Q: What does r2SCAN give for an iridium-on-strontium substitution in tausonite (SrTiO$_3$)?
A: The iridium Bader net charge at a total defect charge of +5 is 2.25 e, the iridium Bader net charge at a total defect charge of +3 is 1.87 e, the iridium Bader net charge at a total defect charge of +2 is 1.68 e, the iridium Bader net charge at a total defect charge of +1 is 1.35 e and the iridium Bader net charge at a total defect charge of -1 is 0.58 e.